{"formula": "amorphous In-Ga oxide (In:Ga = 2:1)", "case": "O atom (bonded to 3 In; 3.29 Å from the defect) at an O vacancy (charge 0; the missing O was bonded to 3 In; nearest metals In at 1.6 Å, In at 1.9 Å, In at 2.3 Å, In at 3.3 Å and In at 3.5 Å)", "xc": "HSE06 on r2SCAN geometries", "remark": "such values missed their lab check; a learned potential made the glass; the sign means little, as η is near 1", "¹⁷O QCC (C_Q) [MHz]": 3.75}
{"formula": "HCl_ad on the Si termination of tetragonal WSi2(112) already bearing O adatoms at an areal density of 14.5 nm⁻²", "case": "A = 1.24 nm²", "xc": "RPBE//rev-vdW-DF2", "remark": "the same calculation in rev-vdW-DF2 missed its lab check on clean surfaces; the surface itself rearranges; an adsorbed state may be short-lived; only a state on top of the layer, and a chemisorbed one may have been missed; the layer has a lower arrangement that the search missed; may include a further rebuilding of the surface", "Ead (negative = bound) [eV]": 0.04}
{"formula": "clean Ir(111) surface", "case": "N atom (in C2H6N; bonded to 2 C, and to 2 Ir of the surface) of the adsorbed product of the step Ti(NMe2)3* → Ti(NMe2)2* + NMe2* (earlier: Ti(NMe2)4 dissociates at its bond to NMe2), adsorption density 0.98 nm⁻²", "xc": "r2SCAN on r2SCAN+rVV10 geometries", "remark": "the product may have lower forms", "Bader effective charge of nitrogen in the ground state [e]": -1.00, "Bader charge of N with the core hole (hole charge included) [e]": -1.10, "extra electrons in the adsorbate's Bader volumes with the core hole relative to the ground state (overestimate of charge transfer)": 0.79}
{"formula": "cubic Y2O3", "sg": "Ia-3, no. 206", "case": "missing Y atom adjacent to N replacing O (V(Y)–N(O)), charge -3, spin 1/2, on the Y site with 6 O at a mean 2.28 Å, about C1 symmetry, nucleus: O with 4 Y at 2.27 to 2.29 Å, 3.15 Å from the atom with the most spin", "xc": "HSE06 hybrid DFT", "Fermi contact hyperfine coupling a_iso of ¹⁷O [MHz]": -1.75, "anisotropic ¹⁷O hyperfine coupling constant b (A∥ = a + 2b) [MHz]": -1.16, "CQ(¹⁷O) [MHz]": -0.85, "EFG asymmetry (Vxx − Vyy)/Vzz": 0.49, "spin density integrated over the atom's Voronoi cell [electrons]": 0.005, "p-orbital spin population in the atom's PAW sphere [electrons]": 0.005}
{"formula": "gaseous BMe(OtBu)", "case": "name: (tert-butoxo)(methyl)boron", "xc": "binary-encounter-Bethe (BEB) theory on G0W0 levels//ωB97X-D3(BJ)", "remark": "not checked against measurements", "electron-impact total ionization cross section (TICS) at 50 eV [Å²]": 17.3, "electron-impact total ionization cross section (TICS) at 70 eV [Å²]": 18.4, "electron-impact total ionization cross section (TICS) at 100 eV [Å²]": 17.9, "electron-impact total ionization cross section (TICS) at 200 eV [Å²]": 14.2, "electron-impact total ionization cross section (TICS) at 500 eV [Å²]": 8.34, "electron-impact total ionization cross section (TICS) at 1000 eV [Å²]": 5.06}
{"formula": "a-InGaO (In:Ga = 1:5)", "case": "O atom (bonded to 3 Ga; 2.92 Å from the defect) at an O vacancy holding one H (charge +1; as H on metal; the missing O was bonded to 1 In and 2 Ga; nearest metals Ga at 1.7 Å, In at 2.2 Å, Ga at 2.8 Å, Ga at 3.0 Å and Ga at 3.3 Å)", "xc": "HSE06 on r2SCAN geometries", "remark": "such values missed their lab check; a learned potential made the glass; includes a lasting rearrangement of the glass", "¹⁷O QCC (C_Q) [MHz]": 5.01}
{"formula": "a-In-Al-Zn-O (In:Al:Zn = 3:1:2) containing an H_i defect", "case": "sample #1 (154 atoms), Fermi level at the CBM, relative to ½H2", "xc": "HSE06 (relaxed in HSE06)", "remark": "a learned potential made the glass; not checked against measurements", "ΔEf of the most stable configuration among the sites, q = +1 [eV]": -1.03, "energy of formation at the most favourable site (charge -1, only the hydride included at -1) [eV]": 0.67}
{"formula": "clean Co(0001) surface", "case": "surface Co atom (bonded to 9 Co, and to C of the adsorbate; level with the adsorbate-free surface's top heavy atom) beside intact adsorbed RuCp2, adsorption density 1.19 nm⁻²", "xc": "r2SCAN ΔSCF on r2SCAN+rVV10 geometries", "remark": "its lab check passed, but had no case like this; partly dissociated, with a bond stretched by over 18%; its calibration, in a metal, may not carry over; at best metastable, as a reacted form is lower; about the mean of a spin-split line", "Co 2p3/2 core-level binding energy relative to EF (calibrated against one experimental peak) [eV]": 778.30}